Calculated properties

At the BEEF-vdW level, Zr6Co4Si3Ge3 (Amm2, no. 38) shows a mean density of states in a window of roughly ±0.4 eV centred on E_F of 0.803 states/eV per atom. According to PET-OMat-S (machine-learned potential), In3Al2N3Sb2 (Imm2, no. 44) has a volume per atom of 20.2 Å³ per atom. At the PBEsol level, YZnGa (Imm2) (-1% uniaxial strain along [001]) shows a longest Y bond length in the first coordination shell of 3.579 Å and an average lateral strain of 0.249 %. At the LDA level, Y2TaCo2 (Immm) shows a mean density of states in a window of roughly ±0.2 eV centred on E_F of 0.954 states/eV per atom. According to rVV10, C5H12Cl2N2Pd (P212121, no. 19) (at 3 GPa) (remark: doubtful) has a directional harmonic mean hole mass ⟨1/m_h*⟩⁻¹ of 3.909 m_0. At the HSE06 level, UCuGe (P-6m2, no. 187) shows a total magnetic moment per atom of 0.91 μB/atom. At the TASK level, CuNCO (P21/m, no. 11) (+0.75% isotropic strain within the (001) plane) shows a theoretical direct band gap of 4.124 eV. At the TASK level, Sr4CaS5 (I4/mmm, no. 139) shows a directional harmonic mean hole mass ⟨1/m_h*⟩⁻¹ of 0.650 m_0. At the HISS level, C2N2Se (Cmce, no. 64) (at 6 GPa) shows a theoretical energy band gap of 4.58 eV. According to r2SCAN-L, D019 Fe3Ge (P63/mmc) (+2.4% uniaxial strain along [0001]) has a total magnetic moment per atom of 1.66 μB/atom. Experiment gives unstrained Fe3Ge (Ni3Sn type, P63/mmc) a saturation moment per atom of 1.43 μB. At the PET-OMat-S (machine-learned potential) level, SrMgNiPdSi2 (P21/m, no. 11) shows a transverse elastic wave velocity in the polycrystal of 2.876 km s⁻¹ and a θ_D^el of 359.1 K. At the HISS level, C34H54S2 (P-1, no. 2) shows a theoretical direct band gap of 3.844 eV.